| formula | space group | system | functional | surface energy γ [J/m^2] |
|---|---|---|---|---|
| (001)-oriented Hf2Te surface | C2/m | HfTe-terminated, with Te beneath | DFT-r2SCAN | 0.6 |
| TbAg2Si2 | I4/mmm | (001) surface, ending in half a plane of Ag over Si | DFT-r2SCAN | 1.3 |